Task: estimate the PBEsol result for Ca₂TeF₂ in P3̄m1, #164 ((112̄0)-plane biaxial strain: -1.5%, cell clamped out of plane).
Answer: E_strained − E_unstrained 4.048 meV/atom and mean biaxial stress (tension positive) -2.210 GPa

Task: estimate the SevenNet-l3i5 (machine-learned potential) result for HgZn₄S₂Se₃ in R3m, #160 (-2.4% (101̄0) biaxial strain).
Answer: E_strained − E_unstrained 7.813 meV/atom and mean biaxial stress (tension positive) -2.248 GPa

Q: What does EAM (force field) give for TiMoCo₃Pt₃ in P4̄m2, #115 (-1.5% (001) biaxial strain)?
A: The E_strained − E_unstrained is 3.341 meV/atom and the mean biaxial stress (tension positive) is -2.644 GPa.

Task: estimate the PET-MAD-S 1.6 (machine-learned potential) result for RhSb2 in P21/c (+2.4% uniaxial strain along [100], other dimensions held).
Answer: E_strained − E_unstrained 7.231 meV/atom and stress along the uniaxial loading direction (positive for tension) 4.277 GPa

Q: What does SevenNet-0 (machine-learned potential) give for CuMnO₂ in P1̄, #2 (+1% strain applied along the [100] axis)?
A: The E_strained − E_unstrained is 0.492 meV/atom and the stress along the uniaxial loading direction (positive for tension) is 1.238 GPa.

Q: What does PET-MAD-S 1.6 (machine-learned potential) give for YLuAl₂O₆ in P3̄m1, #164 (-1% strain applied along the [11̄00] axis)?
A: The E_strained − E_unstrained is 0.620 meV/atom and the stress along the uniaxial loading direction (positive for tension) is -1.760 GPa.

Task: estimate the PET-OMat-S (machine-learned potential) result for Al₂Zr₂TeSe in P4mm, #99 (-1% (110) biaxial strain).
Answer: E_strained − E_unstrained 0.531 meV/atom and mean biaxial stress (tension positive) -0.413 GPa

Q: What does PET-MAD-S 1.6 (machine-learned potential) give for PtPd₃Ge₄ in Pm, #6 (strained +2.25% in shear between [100] and [010])?
A: The E_strained − E_unstrained is 1.611 meV/atom and the shear stress is 1.426 GPa.